| formula | symmetry | case | method | remark | result |
|---|---|---|---|---|---|
| Ba2AuP(110) surface | Fm-3m, no. 225 | 16.5 Å film | PET-MAD-S 1.6+D3(BJ) (machine-learned potential) | - | surface energy 0.71 J/m2 |
| TaPd3(001) surface | P21/m, no. 11 | 9.0 Å film | GGA-PBEsol | - | density of states within about 0.2 eV of the Fermi level 0.719 states/eV per atom |
| Sc6Se5S | C2/m | - | HSE | doubtful: it includes the strain energy of another functional's geometry | energy of formation -1.84 eV/atom |
| Ca2MgRh3(10-10) surface | P63/mmc, no. 194 | 9.5 Å film | r²SCAN | - | work function 2.96 eV |
| RuPdGa2(110) surface | Fm-3m, no. 225 | 8.5 Å film | DFT-LDA | - | work function 5.08 eV |
| Sr2AgGa | P21/m, no. 11 | neutral Sr monovacancy (next to 4 Ag and 3 Ga), 32-atom cell, from the pure elements | GGA-PBEsol | - | defect formation energy 1.98 eV |
| Fe14CoGe | Cmmm, no. 65 | neutral Fe monovacancy (site 1 of 6), 32-atom cell | GGA-PBEsol | - | density of states within about 0.4 eV of the Fermi level 0.961 states/eV per atom; spin polarisation near the Fermi level -1.73 %; net spin moment of the cell 63.64 μB; largest spin moment on one atom 2.444 μB |
| InTeS2 | R-3m | (11-20) surface, 5.7 Å film | HSE | - | computed band gap 0.00 eV |
| NiAs-type AlAs | P63/mmc | - | revTPSS | - | density of states within about 0.4 eV of the Fermi level 0.203 states/eV per atom |
| Ca4BiTe2I | I4/mmm, no. 139 | Ge-for-Bi substitution, 1 in 4 | GGA-PBEsol | doubtful | net spin moment of the cell 0.248 μB; largest spin moment on one atom 0.082 μB |
| KAcSeTe(11-20) surface | R3m, no. 160 | 4.6 Å film | HSE | - | computed smallest direct gap 3.181 eV |
| Ni4Co8PdPt3 | P3m1 | - | HSE12s | - | net moment 1.31 μB/atom |